Simulation summary

r2SCAN meta-GGA predicts that largely disordered Sr3Mo in contact with a-ZrO2, with 2 O/nm² at the interface (remark: a learned potential made the glass) has a work function of the separated electrode of 2.760 eV and an ideal work of separation with unrelaxed surfaces of 3.630 J/m^2.